ωB97M-V//r2SCAN+rVV10 run on SiMe3Cl adsorbed on GaN(0001), with H on three in four of the top Ga atoms, coverage 0.95 per nm², reacted: split into SiC3H9 (on H) and Cl (on Ga), 1 Si-Cl bond opened (remark: not checked against measurements; the slab has an unscreened polarization field; other products may be lower) finished: adsorption energy with surface reaction, referenced to the gas-phase molecule (exothermic negative) = -1.34 eV
HSE06-D3//r2SCAN+rVV10 run on adsorbed HBr on bare amorphous Al₂O₃, coverage 0.90 per nm², reacted: split into Br (on Al) and H (on O), 1 Br-H bond opened (remark: not checked against measurements; one small patch, and a learned potential made the glass; other products may be lower) finished: adsorption energy with surface reaction, referenced to the gas-phase molecule (exothermic negative) = -2.45 eV
ωB97M-V//r2SCAN+rVV10 run on W(NtBu)2(NMe2)2 adsorbed on bare AlN(10-10), coverage 0.59 per nm², reacted: split into WC10H24N3 (on Al and N) and C2H6N (on Al), 1 W-N bond opened (remark: not checked against measurements; other products may be lower) finished: adsorption energy with surface reaction, referenced to the gas-phase molecule (exothermic negative) = -5.50 eV
rev-vdW-DF2//r2SCAN+rVV10 run on SiHCl3 adsorbed on bare rutile TiO2(110), coverage 0.87 per nm², reacted: split into SiHCl2 (on O and Ti) and Cl (on Ti), 1 Si-Cl bond opened (remark: not checked against measurements; depends on the slab's thickness; other products may be lower) finished: adsorption energy with surface reaction, referenced to the gas-phase molecule (exothermic negative) = -1.81 eV